Calculated properties

r2SCAN gives TaRuSi (space group Pnma) a K0 of 260 GPa.
r2SCAN gives Ag3ZnF7 (space group #8) a K0 of 57 GPa.
r2SCAN predicts that Zr6ZnSn2 (space group P-62m) has a K0 of 111 GPa.
r2SCAN predicts that LiSrGe2 (space group #62) has a K0 of 43 GPa.
r2SCAN predicts that NbV6Mo2 (space group #12) has a K0 of 191 GPa.
r2SCAN predicts that gadolinium pyrogermanate (space group #92) has a K0 of 142 GPa.
r2SCAN predicts that LaMg3Zn3 (space group #176) has a K0 of 45 GPa.
r2SCAN predicts that Sc5Ru4Pt (space group #123) has a K0 of 153 GPa.
r2SCAN gives Zr5Pb3Se (space group #193) a K0 of 110 GPa.
r2SCAN+rVV10 predicts that Nb2SiTe4 (space group #14) has a K0 of 41 GPa.
r2SCAN predicts that CaLaMg4 (space group #216) has a K0 of 34 GPa.
r2SCAN+rVV10 predicts that InSbSeS2 (space group #11) has a K0 of 22 GPa.